First-principles data

compound; symmetry; case; method; remark; result
diamond cubic Si; Fd3̄m; interstitial B atom (Bᵢ), charge -1, C1 but nearly Cs symmetry, local vibrational mode: the highest of 3; r2SCAN; -; harmonic vibrational frequency shift on substituting ¹⁰B for the defect's ¹¹B 33.1 cm⁻¹
α-quartz SiO₂; -; C–Ge defect pair (CSi–GeSi), charge 0, C1 symmetry, local vibrational mode: the 2nd highest of 5, in a phonon gap; r2SCAN; its lab check passed, but had no case like this; ¹²C→¹³C isotope shift of the harmonic frequency for the defect's C atom -16.3 cm⁻¹
4H-SiC; -; N–O defect pair (Nᵢ–Oᵢ), 4H polytype, charge +1, Cs symmetry, local vibrational mode: the 2nd highest of 5 found about its light atoms; r2SCAN; -; "Δω_harm (¹⁴N → ¹⁵N at the defect N) -6.7 cm⁻¹; Δω_harm (¹⁶O → ¹⁸O at the defect O) -13.2 cm⁻¹; ¹²C→¹³C isotope shift of the harmonic frequency for one C atom 1.45 Å from the defect's O -17.7 cm⁻¹"
monoclinic HfO₂; P2₁/c; Nb–H defect pair (Nb_Hf–Hᵢ), charge 0, C1 symmetry, local vibrational mode: the 2nd highest of 3; r2SCAN; -; "harmonic frequency shift on replacing the defect's hydrogen with deuterium -336.1 cm⁻¹; ratio of harmonic wavenumbers before and after replacing the H atom in the defect with deuterium 1.373"